Calculated properties

With HSE, we obtain for the (001) face of AgAl (P21/m) (19.9 Å thick film) (remark: doubtful) a workfunction of 4.44 eV.
Calculations on a (100) film of CaAu2GaAl (approx. thickness 8 Å, Mg instead of the outermost Al) with GGA-PBEsol yield a workfunction of 3.65 eV.
With vdW-DF2, we obtain for the (001) face of Ta2AlO6 (P42/mnm) (4.5 Å thick film) (remark: doubtful: a missing or small moment may come from starting with too little spin, or none) a workfunction of 4.90 eV.
With GGA-PBEsol, we obtain for a (11-20) film of HfAgZn (approx. thickness 9 Å, Au instead of the outermost Ag) a workfunction of 4.69 eV.
Calculations on the (100) face of CaRhGa3 (I4mm) (12.6 Å thick film) with optB88-vdW (remark: doubtful: the cell's symmetry or starting geometry may have kept it from a lower structure) yield a workfunction of 3.71 eV.
Calculations on the (100) face of Ir5Pt (Cmmm) (7.7 Å thick film) with r2SCAN+SOC yield a workfunction of 5.63 eV.
Calculations on the (110) face of Fe5Pt2PdNi2 (Pmmm) (6.4 Å thick film) with r²SCAN yield a workfunction of 4.88 eV.
Calculations on a (100) film of Ir8Rh (about 8 Å thick ({110} on the underlying cubic axes)) with LDA+SOC yield a workfunction of 5.29 eV.
Calculations on a (110) film of Ir2Co2NiAl5 (~8 Å thick ({101} of the parent tetragonal lattice), outermost Al replaced by Si) with GGA-PBEsol yield a workfunction of 4.67 eV.
With r²SCAN, we obtain for the (11-20) face of Au3In4Bi3 (P3m1) (6.7 Å thick film) a workfunction of 4.22 eV.
With r²SCAN, we obtain for the (100) surface of Fe2Pd8Al (C2/m) (13.2 Å film) a workfunction of 4.33 eV.
With r²SCAN, we obtain for the (10-11) face of Mg4Pt2Ag (R-3m) (11.5 Å thick film) a workfunction of 3.48 eV.
Calculations on the (110) surface of Ti3WIr2 (P4/mmm) (8.8 Å film) with HSE yield a workfunction of 4.50 eV.
Calculations on the (100) face of Ti5Si (Cmmm) (9.8 Å thick film) with r²SCAN yield a workfunction of 3.92 eV.
With r2SCAN+rVV10, we obtain for the (11-20) face of MgLaPdAg (R3m) (9.3 Å thick film) a workfunction of 3.56 eV.
Calculations on the (11-20) face of Rh2Co3 (R-3m) (10.3 Å thick film) with GGA-PBEsol yield a workfunction of 4.55 eV.
With r²SCAN, we obtain for the (100) face of TiTa2Ge2 (P4/mbm) (6.7 Å thick film) a workfunction of 4.32 eV.
With HSE, we obtain for a (110) film of Sr3Zn2Sn4 (about 9 Å thick (on the ordered crystal's own axes)) a workfunction of 3.28 eV.
Calculations on the (101) face of Ti4MoIr5 (P4/mmm) (8.5 Å thick film) with HISS yield a workfunction of 3.76 eV.
With vdW-DF3-opt1, we obtain for the (001) face of MoNi2 (I4/mmm) (21.5 Å thick film) a workfunction of 4.49 eV.
Calculations on a (110) film of MoNi2Zn (approx. thickness 7 Å, Ti instead of the outermost Mo) with DFT-LDA yield a workfunction of 4.15 eV.
With MS1, we obtain for the (111) surface of Sc2Rh6B (Fm-3m) (18.3 Å film) a workfunction of 4.51 eV.
Calculations on the (110) face of LaYAgZn (F-43m) (10.3 Å thick film) with HSE yield a workfunction of 3.17 eV.
With DFT-LDA, we obtain for the (10-10) surface of Hf3RhCo2Al3 (P-62m) (5.9 Å film) a workfunction of 3.88 eV.